amorphous HfO2 with 6.7 F per nm², Hf atom (bonded to 4 N, and to F of the surface) of intact adsorbed Hf(NMe2)4, coverage 0.84 per nm² | r²SCAN ΔSCF on r²SCAN+rVV10 geometries (remark: its lab check passed, but had no case like this; one small patch, and a learned potential made the glass; the surface is metastable, as it has a lower form; less sure for a transition metal in a compound) | core-level Hf 4f7/2 binding-energy shift (relative to the substrate's own line): -0.23 eV | initial-state part of the Hf 4f7/2 shift (relative to the substrate's own line): -0.19 eV | final-state (screening) part of the Hf 4f7/2 shift (relative to the substrate's own line): -0.04 eV